Simulation summary

| crystal | space group | system | method | remark | result |
|---|---|---|---|---|---|
| Sc3NiZn2 | P-3m1, No. 164 | pressurized to 3 GPa | DFT (r2SCAN) | - | lattice parameter a 4.574 Å; cell parameter along the c axis 5.623 Å; mass per unit volume 5.285 g/cm³; avg. NN distance r_NN 2.782 Å; shortest Zn–neighbor distance in the first coordination shell 2.784 Å; longest Zn bond length in the first coordination shell 3.271 Å |
| Cu2MnTiS4 | Fmm2, No. 42 | using the Cu2MnZrS4 cell parameters | hybrid DFT (HSE06) | - | m_e* 0.84 m0 |
| CaRhCoSnSi | Imm2, No. 44 | - | SevenNet-0 (machine-learned potential) | - | V/N 19 Å^3/atom |
| SnY4S7 | P-3m1, No. 164 | using the SnBi4S7 cell parameters | rev-vdW-DF2 | - | theoretical VBM–CBM gap 1.5 eV |
| PdAg3Au3In5 | P3m1, No. 156 | using the PdNi3Au3In5 cell parameters | DFT (r2SCAN) | - | DOS within ~0.4 eV of E_F 0.347 states/eV per atom |
| Zr3C | P6322, No. 182 | - | r²SCAN+rVV10 | doubtful: the average over energy may be far from the value at the Fermi level itself, and can even change the other way | DOS within ~0.2 eV of E_F 0.834 states/eV per atom |
| FeIr4Mg3 | P4/mmm, No. 123 | - | DFT-PBEsol | - | DOS within ~0.2 eV of E_F 0.657 states/eV per atom; DOS spin polarization near E_F 41.38 %; shear modulus (VRH average) 90.86 GPa; Young's modulus E in the Hill approximation 233.0 GPa; c11 328.9 GPa; c12 76.40 GPa |
| D03-ordered Fe3Al | - | -0.75% uniaxial deformation along [110] | PET-OMat-S (machine-learned potential) | - | strain energy E_s 0.091 meV/atom; uniaxial stress σ (positive in tension) -0.388 GPa |
| CsTl2NbTe4 | I-42m, No. 121 | - | DFT (LDA) | - | theoretical direct gap E_g,dir 1.650 eV |
| V4CdO10 | Amm2, No. 38 | +0.75% uniaxial deformation along [001] | hybrid DFT (HSE06) | doubtful | theoretical VBM–CBM gap 1.6 eV |
| CsYbO2 | R-3m | - | DD-RSH-CAM | 4f levels left out | theoretical direct gap E_g,dir 5.327 eV |
| ordered CrTa0.5Nb0.5C2 | R3m, No. 160 | R3m-ordered, unlike-pair fraction 30% | GAM | - | magnetization M 0.5 Bohr magnetons per atom |